Computed values

Task: estimate the r2SCAN+rVV10 result for a C atom (in C7H17HfN2O2; bonded to 3 H and N; one of 2 alike) of the adsorbed product of the step O-Hf(NEtMe)3* + HCOOH → O-Hf(NEtMe)2(O2CH)* + HNEtMe (earlier: Hf(NEtMe)4 binds at O-H and loses NEtMe as HNEtMe) on (101) surface of α-cristobalite SiO2 with a single-silanol density of 4.9 nm⁻² (coverage = 0.61/nm2) (remark: the product may have lower forms).
Answer: shortest bond length C-H 1.09 Å, longest bond length C-H 1.10 Å, bond length C-N 1.47 Å and height above the adsorbate-free surface's top heavy atom 1.3 Å